Calculated properties

Within transition-state theory on HSE06-D3(BJ)//r2SCAN+rVV10, RuO4 adsorbed on a full inhibitor layer of 2,2,6,6-tetramethyl-3,5-heptanedione (enol) (bound by Hthd + OH* → C11H19O2* + H2O; 1.4 per nm²), less one molecule per cell, on amorphous SiO2 film surface with an areal OH density of 4.1/nm² (1.45 nm² supercell, gas pressure 10 Pa) (remark: not checked against measurements; one patch of a glass that a learned potential made; the slab has a lower form; with estimated vibrations) is found to have a common logarithm of the fraction of sites occupied by the intact molecule at equilibrium at 250 °C, disregarding reactions of -6.5.
Bis(acetylacetonato)dioxomolybdenum adsorbed on a full inhibitor layer of aniline (bound by aniline → C6H6N* + ½ H2; 2.0 per nm²) on bare W(110) (1.48 nm² cell, gas at 10 Pa) was studied in transition-state theory on r2SCAN+rVV10 (remark: not checked against measurements; with estimated vibrations), where its common logarithm of the fraction of sites occupied by the intact molecule at equilibrium at 250 °C, disregarding reactions equals 0.0.
Tetrakis(dimethylamido)hafnium adsorbed on a full inhibitor layer of bis(dimethylamino)dimethylsilane (bound by SiMe2(NMe2)2 + H* → SiC4H12N* + C2H7N; 1.7 per nm²), less one molecule per cell, on amorphous HfO2 with 6.7 OH per nm² (1.19 nm² cell, gas at 10 Pa) was studied in transition-state theory on optB88-vdW//r2SCAN+rVV10 (remark: not checked against measurements; one patch of a glass that a learned potential made; with estimated vibrations), where its common logarithm of the fraction of sites occupied by the intact molecule at equilibrium at 250 °C, disregarding reactions equals -0.2.
Bis(cyclopentadienyl)dihydridomolybdenum adsorbed on a full inhibitor layer of acetylacetone (enol) (bound by Hacac + NH2* → C5H7O2* + NH3; 3.4 per nm²), less one molecule per cell, on amorphous Si3N4 with surface densities of 4.3 NH2 and 4.3 NH per nm² (1.16 nm² supercell, gas pressure 10 Pa) was studied in transition-state theory on rev-vdW-DF2//r2SCAN+rVV10 (remark: not checked against measurements; one patch of a glass that a learned potential made; the slab has a lower form; with estimated vibrations), where its common logarithm of the fraction of sites occupied by the intact molecule at equilibrium at 250 °C, disregarding reactions equals -7.5.
HfCl4 adsorbed on clean Ru(10-10) surface (0.92 nm² supercell, gas pressure 10 Pa) was studied in transition-state theory on r2SCAN+rVV10 (remark: r2SCAN+rVV10's magnetism here may be an artefact), where its common logarithm of the fraction of sites occupied by the intact molecule at equilibrium at 250 °C, disregarding reactions equals 0.0.
Within transition-state theory on ωB97M-V//r2SCAN+rVV10, Mo(CO)6 adsorbed on a full inhibitor layer of butyltrihydroxysilane (bound by Si(nBu)(OH)3 + OH* → SiC4H11O3* + H2O; 3.6 per nm²), less one molecule per cell, on amorphous Al2O3 film surface with an areal OH density of 7.2/nm² (1.11 nm² supercell, gas pressure 10 Pa) (remark: not checked against measurements; one patch of a glass that a learned potential made; the reference layer relaxed to a lower form; the slab has a lower form; with estimated vibrations) is found to have a common logarithm of the fraction of sites occupied by the intact molecule at equilibrium at 250 °C, disregarding reactions of -5.6.
Within transition-state theory on r2SCAN+rVV10, MoO2Cl2 adsorbed on a full inhibitor layer of 1-hexyne (bound by BuCCH → C6H9* + ½ H2; 5.6 per nm²) on clean TiN (100) facet (1.78 nm² supercell, gas pressure 10 Pa) (remark: not checked against measurements; with estimated vibrations) is found to have a common logarithm of the fraction of sites occupied by the intact molecule at equilibrium at 400 °C, disregarding reactions of -9.4.